Computed values

Q: What does r2SCAN meta-GGA give for ruthenium monosilicide (Pm-3m) (under a constant hydrostatic pressure of 8 GPa, in shear on (110) along [001], other stresses relaxed, stress and strain counted from the hydrostatic state) (remark: past the first instability in r2SCAN)?
A: The strain enthalpy at 35% shear strain is 366.1 meV/atom.

Task: estimate the r2SCAN meta-GGA result for niobium trialuminide (I4/mmm) (D022 structure, under a constant hydrostatic pressure of 4 GPa, in tension along [001], other stresses relaxed, stress and strain counted from the hydrostatic state).
Answer: H(ε = 15%) − H(ε = 0) in tension 255.5 meV/atom

Q: What does r2SCAN meta-GGA give for tantalum trialuminide (I4/mmm) (D022 structure, under a constant hydrostatic pressure of 4 GPa, in tension along [001], other stresses relaxed, stress and strain counted from the hydrostatic state)?
A: The H(ε = 1%) − H(ε = 0) in tension is 1.4 meV/atom, the H(ε = 2.5%) − H(ε = 0) in tension is 8.7 meV/atom, the H(ε = 5%) − H(ε = 0) in tension is 33.8 meV/atom, the H(ε = 7.5%) − H(ε = 0) in tension is 73.1 meV/atom, the H(ε = 10%) − H(ε = 0) in tension is 124.9 meV/atom and the H(ε = 12.5%) − H(ε = 0) in tension is 187.1 meV/atom.

Task: estimate the DFT (PBEsol) result for cobalt metal (P63/mmc) (under a constant hydrostatic pressure of 4 GPa, in tension along [0001], other stresses relaxed, stress and strain counted from the hydrostatic state) (remark: past the first instability in PBEsol).
Answer: H(ε = 12.5%) − H(ε = 0) in tension 162.7 meV/atom, H(ε = 15%) − H(ε = 0) in tension 220.8 meV/atom, H(ε = 17.5%) − H(ε = 0) in tension 282.8 meV/atom, H(ε = 20%) − H(ε = 0) in tension 347.5 meV/atom, H(ε = 22.5%) − H(ε = 0) in tension 413.6 meV/atom and H(ε = 25%) − H(ε = 0) in tension 480.3 meV/atom

Task: estimate the r2SCAN meta-GGA result for ZrN (Fm-3m) (under a constant hydrostatic tension of 2 GPa, in shear on (110) along [1-10], other stresses relaxed, stress and strain counted from the hydrostatic state) (remark: past the first instability in r2SCAN).
Answer: strain enthalpy at 14% shear strain 140.7 meV/atom, strain enthalpy at 17.5% shear strain 205.7 meV/atom, strain enthalpy at 21% shear strain 270.5 meV/atom and strain enthalpy at 24.5% shear strain 332.9 meV/atom

Q: What does r2SCAN meta-GGA give for ruthenium metal (Fm-3m) (under a constant hydrostatic pressure of 4 GPa, in tension along [100], other stresses relaxed, stress and strain counted from the hydrostatic state)?
A: The H(ε = 1%) − H(ε = 0) in tension is 1.4 meV/atom, the H(ε = 2.5%) − H(ε = 0) in tension is 8.7 meV/atom and the H(ε = 5%) − H(ε = 0) in tension is 34.5 meV/atom.